Computed values

CrFeSiV(110) [F-43m, no. 216], 4.0 Å slab by DFT-r2SCAN (remark: doubtful) => WF 4.49 eV